Calculated properties

EuAmO4 (europium americium oxide) (R-3m, no. 166) by r²SCAN => E_form -2.93 eV atom⁻¹
CsMo3Te3 (cesium molybdenum telluride) (P63/m, no. 176) by r2SCAN+rVV10 => E_form -0.61 eV atom⁻¹
Rb4TlZn3F12 (rubidium thallium zinc fluoride) (Im-3m, no. 229) by r²SCAN => E_form -2.67 eV atom⁻¹
Ce-Cu-Sn compound CeCu5Sn (Pnma, no. 62) by r²SCAN => E_form -0.24 eV atom⁻¹
TiPo (P63/mmc) by r²SCAN => E_form -0.39 eV atom⁻¹
PNH3F5 (P21/c, no. 14) by r2SCAN+rVV10 => E_form -1.99 eV atom⁻¹
Ba3Pt4Ga4 (Cmcm) by r²SCAN => E_form -0.86 eV atom⁻¹
K-Mg-Bi compound KMg4Bi3 (P4/mmm, no. 123) by r2SCAN+rVV10 => E_form -0.45 eV atom⁻¹
La-Rh-Ir compound LaRh2Ir3 (P6/mmm, no. 191) by r²SCAN => E_form -0.39 eV atom⁻¹
V4W5Mo2 (C2/m) by r²SCAN => E_form -0.10 eV atom⁻¹
Rb2NaAmBr6 (rubidium sodium americium bromide) (Fm-3m, no. 225) by r2SCAN+rVV10 => E_form -1.89 eV atom⁻¹
Er2CdGe2 (erbium cadmium germanide) (P4/mbm, no. 127) by r²SCAN => E_form -0.80 eV atom⁻¹
LiCa2NpSe4 (lithium calcium neptunium selenide) (P2/m, no. 10) by r2SCAN+rVV10 => E_form -1.99 eV atom⁻¹
Ce-Ni-Ga compound CeNiGa6 (P4/mmm, no. 123) by r²SCAN => E_form -0.49 eV atom⁻¹
Cd3V2O8 (cadmium orthovanadate) (Cmce, no. 64) by r²SCAN => E_form -2.03 eV atom⁻¹
Ti-Mn-Ga compound Ti3Mn4Ga (P4/mmm, no. 123) by r²SCAN => E_form -0.19 eV atom⁻¹
Cu-Ag-Al compound CuAgAl (C2/m, no. 12) by r²SCAN => E_form -0.08 eV atom⁻¹
FrAmS2 (R-3m) by r2SCAN+rVV10 => E_form -1.83 eV atom⁻¹
AgGa11Sn (C2/m) by r²SCAN => E_form 0.17 eV atom⁻¹
LaAgCu2F8 (I-4) by r²SCAN => E_form -2.53 eV atom⁻¹
Ba6RhPdAg2 (P21/c) by r²SCAN => E_form -0.28 eV atom⁻¹
Cu-Zn-In compound Cu5Zn7In (Imm2, no. 44) by r²SCAN => E_form -0.05 eV atom⁻¹
La-Ir-Sn compound La2IrSn8 (P4/mmm, no. 123) by r²SCAN => E_form -0.45 eV atom⁻¹
Mg-Zr compound MgZr3 (I4/mmm, no. 139) by r²SCAN => E_form 0.04 eV atom⁻¹